DFT results

## the reaction cyclo[C(CH(CH3)2)CHCC(CH3)(O)CHCH]* → cyclo[C(CH(CH2)(CH3))CHCC(CH3)(O)CHCH]* + H* on Ru(10-15)
rev-vdW-DF2 results
C-H distance in the transition state (breaking bond): 1.50 Å
magnitude of the transition state's imaginary frequency (rigid slab): 974 cm-1
net Bader charge on the adsorbate in the transition state: -1.24 e
zero-point correction to the forward barrier: -0.15 eV